Within derived from the RPA on the spins' coupling (on r²SCAN+U's orbitals), Ni4Nb2O9 (Pbcn) is found to have a magnitude of the RPA energy difference between FM and the most stable non-FM spin configuration of 16 meV per magnetic atom.

In3Ga2Sb5 (C2) was studied in r²SCAN+rVV10, where its volumetric mass density equals 5.67 g/cm3, its E_hull (compound itself excluded from the hull) equals 5 meV per atom and its E_coh equals 3.00 eV per atom.

titanium germanide (Ti₃Ge) (Fm-3m) was studied in DFT-r2SCAN, where its highest magnetic moment on any atom equals 1.20 Bohr magnetons, its magnetization equals 0.33 T, its absolute value of the spin polarization at EF equals 25 % and its E(lowest non-FM order) − E(FM) equals 98.8 meV per magnetic atom.

Within r²SCAN+rVV10, GaP3N6 (P6/mmm) is found to have a volumetric mass density of 3.62 g/cm3, an E_hull (compound itself excluded from the hull) of 228 meV per atom and an E_coh of 4.53 eV per atom.